According to r²SCAN, a Ga atom (bonded to 5 O at 1.86 to 2.13 Å) in amorphous gallium zinc oxide with an atomic Ga:Zn ratio of 5:1 (undefected host, quenched structure no. 6) (remark: such values missed their lab check; a learned potential made the glass) has a ⁷¹Ga quadrupole coupling C_Q (eQV_zz/h) of -19.6 MHz and an asymmetry parameter η of the electric field gradient tensor of 0.39.